First-principles data

La2MgMoO6 (space group No. 148); SCAN; calculated band gap 0.00 eV